[r²SCAN+rVV10] ZnHgGeSe4 [I-4]: magnetic moment per atom = 0.00 μB/atom
[PBEsol] YBa2AsO6 [Fm-3m]: magnetic moment per atom = 0.00 μB/atom
[r²SCAN+rVV10] Ir3LaB2 [P6/mmm]: magnetic moment per atom = 0.00 μB/atom
[r²SCAN] LaCuAl4Si2 [P4/mmm]: magnetic moment per atom = 0.00 μB/atom